{"formula": "tetragonal ordered Ba0.5Sr0.5AuSH", "sg": "P4mm", "case": "on the lattice of BaSrAu2S2F2", "xc": "r2SCAN meta-GGA", "calculated band gap [eV]": 0.8}
{"formula": "trigonal NiAuCu3In", "sg": "P3m1", "xc": "HSEsol", "calculated band gap [eV]": 0.0}
{"formula": "monoclinic Al2TaC2", "sg": "C2/m", "case": "C2/m order", "xc": "DFT (PBEsol)", "isotropic aggregate V_P [km/s]": 6.365, "polycrystalline transverse sound velocity [km/s]": 3.366, "θ_D from elastic constants [K]": 494.4}
{"formula": "cubic Pd2MnGa", "sg": "Fm-3m", "xc": "DFT (PBEsol)", "magnetization M [Bohr magnetons per atom]": 1.0}
{"formula": "hexagonal Hf6CoSe2", "sg": "P-62m", "case": "+1.6% uniaxial strain along [1-100]", "xc": "DFT (PBEsol)", "density of electronic states g(E) within roughly 0.2 eV on either side of the Fermi level [states/eV per atom]": 0.524, "E_strained − E_unstrained [meV/atom]": 2.287, "tension-positive uniaxial stress [GPa]": 2.593}
{"formula": "monoclinic Cd3BeS2Te2", "sg": "Pm", "xc": "MACE-MPA-0 (machine-learned potential)", "average volume per atom [Å³ per atom]": 28}
{"formula": "monoclinic NiN4H6O4", "sg": "C2/m", "case": "at 4 GPa", "xc": "rev-vdW-DF2", "median photon energy of the optical transitions [eV]": 5.038}
{"formula": "rhombohedral In7P2As3Sb2", "sg": "R3m", "case": "+1% uniaxial strain along [0001]", "xc": "PET-OMat-S (machine-learned potential)", "E_strained − E_unstrained [meV/atom]": 0.699, "tension-positive uniaxial stress [GPa]": 0.746}